Calculations on BaLaCuSe3 [No. 63] with r²SCAN+rVV10 yield a gap slope with pressure of -20.3 meV/GPa, a theoretical gap slope with log volume of 0.94 eV, a theoretical least direct gap slope with log volume of -0.16 eV and a hydrostatic bulk modulus of 46.5 GPa.
Calculations on Ba2Ag3AlGe4 [P-4m2] with r2SCAN meta-GGA yield a nearest neighbours (Ag–Ge) of 2.69 Å, a nearest neighbours (Al–Ge) of 2.70 Å and a nearest neighbours (Ba–Ag) of 3.44 Å.
Calculations on Cs2ThSe3 [No. 12] with r²SCAN with spin–orbit coupling yield a valence spin splitting of 0.00 meV, a valence spin splitting coefficient α of 0.00 eV Å, a conduction spin splitting of 0.00 meV and a conduction spin splitting coefficient α of 0.00 eV Å.
With r2SCAN meta-GGA, we obtain for TaNbNiP [No. 11] a states at Fermi level with spin-orbit coupling of 0.50 per eV per atom and a cohesive energy with spin-orbit coupling of 6.22 eV/atom.